Computed values

According to PBEsol, Ag3Cd(100) surface (Pnnm, No. 58) (thickness t = 5.0 Å) has a mean distance to the closest neighbouring atom of 2.840 Å, an extent of the slab's atomic coordinates along the surface normal of 3.796 Å and a minimum interatomic distance of 2.837 Å.
At the PBE+D3(BJ) level, a freestanding sheet of GeP (germanium phosphide) (C2/m, No. 12) (2L) shows a mean distance to the closest neighbouring atom of 2.360 Å, an out-of-plane distance between the outermost atoms of 10.96 Å and an average spacing between adjacent layers of 6.030 Å.
At the PBE level, the (001) surface of MgSiO3 (Pnma) (7.2 Å film) shows a mean distance to the closest neighbouring atom of 1.822 Å, an extent of the slab's atomic coordinates along the surface normal of 6.546 Å and a minimum interatomic distance of 1.665 Å.
According to PBE+D3(BJ), a sheet of Hf2ZrS3Se3 (Cm) (1 layer) has a mean distance to the closest neighbouring atom of 2.583 Å, an out-of-plane distance between the outermost atoms of 3.273 Å, a unit-cell edge length a of 3.684 Å and a lattice constant b of 19.09 Å.